Calculated properties

crystal; symmetry; system; functional; remark; result
L10 NiFe; P4/mmm; Sn substituting for Ni, 12.5% Sn; GGA-PBEsol; -; "density of states within about 0.4 eV of the Fermi level 0.865 states/eV per atom; spin polarisation near the Fermi level -34.74 %; net spin moment of the cell 23.71 μB; largest spin moment on one atom 2.511 μB"
MnFe3(0001) surface; P6_3/mmc, #194; 7.8 Å thick film; HSE06 hybrid DFT; -; work function 4.71 eV
CoPtNiAl; Cm; Sn substituting for Al, 1 in 9; GGA-PBEsol; -; "density of states within about 0.4 eV of the Fermi level 1.071 states/eV per atom; spin polarisation near the Fermi level -43.62 %; net spin moment of the cell 16.43 μB; largest spin moment on one atom 1.310 μB"
Cd3Zn2S2Te3(100) surface; Imm2, #44; 8.6 Å thick film; DFT-LDA; doubtful: it includes the strain energy of another functional's geometry; surface energy 0.38 J/m2
WPd4(10-11) surface; R-3m, #166; 4.8 Å thick film; GGA-PBEsol; -; surface energy 2.11 J/m2
SrYCuSeTe2; Cmcm, #63; Hg(Cu) center, on 1 of 6 sublattice sites; r2SCAN meta-GGA; -; "lattice constant a 4.346 Å; lattice constant b 14.46 Å; lattice constant c 10.78 Å; mean distance from the doped site to its 4 nearest neighbours 2.889 Å; change in volume per atom 1.778 %"
YAuSi; P-6m2, #187; neutral Si(Au) center, 36-atom cell, chemical potentials of the pure elements; PET-OMAD-S (machine-learned potential); -; formation energy 0.33 eV
LaRhPtAl2; P4/nmm, #129; -; r2SCAN+rVV10; -; density of states within about 0.2 eV of the Fermi level 0.510 states/eV per atom